First-principles data

amorphous Ga-Zn oxide (Ga:Zn = 5:1), Zn atom (bonded to 4 O; 3.37 Å from the defect) at interstitial H (charge -1; as H on metal; nearest metals Ga at 1.6 Å, Zn at 2.0 Å, Ga at 3.1 Å, Zn at 3.1 Å and Zn at 3.2 Å); DFT (r2SCAN) (remark: not checked against measurements; a learned potential made the glass; usually not the lowest form at this charge; includes a lasting rearrangement of the glass; without the cell's charged background, about 0.2 eV higher per unit of positive charge; with the core hole its sign may differ); initial-state Zn 1s binding energy relative to the average for zinc in the defect-free film -0.04 eV; defect-induced initial-state shift in the Zn 1s binding energy of the same atom -0.12 eV